Calculated properties

formula	symmetry	case	functional	remark	result	lab value
Ca5Au2Sn	Fmmm, no. 69	neutral V_Sn defect, supercell of 32 atoms	r2SCAN	-	mean radial shift ⟨Δr⟩ of the defect's first neighbours (negative if inward) 0.058 angstrom; largest displacement of a host atom 0.163 angstrom	-
Pd5Te	C2/m, no. 12	-	PBEsol	-	cell volume per atom 16 Å^3/atom	-
Sr2Ag2NiO2Se2	I4/mmm	-	BEEF-vdW	-	electronic density of states near the Fermi level (within about 0.4 eV) 0.560 states/eV per atom; spin polarisation in the vicinity of the Fermi level -23.87 %; max. atomic spin moment m_s 0.334 μ_B	-
MgY2S3	I4/mmm, no. 139	-	LDA	doubtful: it includes the strain energy of another functional's geometry	formation energy from the elements -2.0 eV atom⁻¹	-
SnC5Si2	I-4, no. 82	-	PBEsol	-	hole effective mass m_h* harmonically averaged over directions 0.442 m_e; Hill shear modulus 172.2 GPa; Hill-averaged Young's modulus 411.2 GPa; C11 386.0 GPa; C12 136.1 GPa; C13 144.0 GPa	-
Na3CrO4	I-42m, no. 121	(100) face, 5.0 Å thin film	r2SCAN	-	max. atomic spin moment m_s 0.799 μ_B	-
Ag3Cu	P63/mmc, no. 194	-	r2SCAN	-	calculated VBM–CBM gap 0.0 eV	-
Hf6CuTe2	P-62m, no. 189	-	HSE06	-	cell volume per atom 21 Å^3/atom	-
Rb2SnSb2	C2/c, no. 15	Si_Sb defect, 1 in every 12 substituted	PBEsol	-	net spin magnetic moment per cell 1 μ_B; max. atomic spin moment m_s 0.311 μ_B	-
Hf2VPt	P4/mmm, no. 123	(110) face, 9.2 Å thin film	PBEsol+SOC	doubtful: the run may have ended in a false, metastable or unconverged electronic or spin state	magnetic moment per atom 0.0 μB per atom	-
Sn2Ge3SiN8	R3m	neutral Ge vacancy, 28-atom cell	HSE06	-	calculated max. energy gap near E_F 0.241 eV; calculated HOMO-LUMO gap 0.241 eV; net spin magnetic moment per cell 4 μ_B; max. atomic spin moment m_s 0.551 μ_B	-
Nb5Al	Cmmm, no. 65	(010) face, 6.8 Å thin film	r2SCAN+SOC	-	electronic density of states near the Fermi level (within about 0.2 eV) 1.466 states/eV per atom	-
EuHg	Pm-3m, no. 221	(110) face, 10.7 Å thin film	PBEsol	doubtful	electronic density of states near the Fermi level (within about 0.2 eV) 1.614 states/eV per atom	-
V2FePt6	P-62m, no. 189	(10-10) face, 12.7 Å thin film	PBEsol	not the ground state; doubtful: the cells may be in different spin or electronic states, so their differences needn't come from the stated change	magnetic moment per atom 0.3 μB per atom	-
BaSr2O3	Immm	-	rigid-ion Morse (force field)	-	lowest optical-branch frequency at the BZ center (negative for an imaginary mode) 95.49 cm^-1	-
Pd6AgAl2	Fmmm, no. 69	-	r2SCAN	-	calculated VBM–CBM gap 0.0 eV	-
rock-salt zirconium carbide	Fm-3m, no. 225	Co_Zr defect, 1 in every 16 substituted	r2SCAN	-	electronic density of states near the Fermi level (within about 0.4 eV) 0.245 states/eV per atom	-
Chevrel-phase SrMo6S8	-	-	r2SCAN	doubtful: the cell's symmetry or starting geometry may have kept it from a lower structure	lattice parameter a 9.290 angstrom; lattice parameter c 11.62 angstrom	a = 9.23, c = 11.47 Å (rhombohedral, hexagonal axes)
La2NiCuGe2	P-6m2, no. 187	-	SevenNet-l3i5 (machine-learned potential)	-	cell volume per atom 22 Å^3/atom	-
YRhPt2	P4/mmm, no. 123	neutral Y_i defect, supercell of 32 atoms	HSE06	doubtful: the cell, or its vacuum, may be too small for this result	electronic density of states near the Fermi level (within about 0.4 eV) 0.563 states/eV per atom	-
IrIn2O6	P42/mnm, no. 136	(001) face, 19.7 Å thin film	PBEsol	doubtful	surface formation energy 1.6 J/m²	-
AgSbSe	Pnma, no. 62	(010) face, 8.6 Å thin film	PBEsol	-	calculated VBM–CBM gap 0.0 eV	-
ordered Rb2S0.5Se0.5	P4/mmm, no. 123	(101) face, 18.0 Å thin film	MS0	-	CBM depth below vacuum 0.8 eV	-
SrIn2Bi	-	(100)-oriented film, thickness ≈ 10 Å, indices referred to the ordered cell, Ga substituted for the outermost In	HISS+SOC	-	calculated VBM–CBM gap 0.0 eV	-